* hexagonal zirconium rhenium aluminum silicide Zr3ReAl3Si2 (space group P-62m, #189), +3% uniaxial strain along [0001], other dimensions held: r²SCAN mean nearest-neighbour distance 2.668 angstrom, minimum first-shell coordination distance d_min of Si 2.585 angstrom, longest Si bond length in the first coordination shell 2.890 angstrom
* orthorhombic vanadium nickel silicide VNiSi (space group Pnma, #62), -3% biaxial strain in the (010) plane, other dimensions held: r²SCAN mean nearest-neighbour distance 2.282 angstrom, minimum first-shell coordination distance d_min of Si 2.202 angstrom, longest Si bond length in the first coordination shell 2.505 angstrom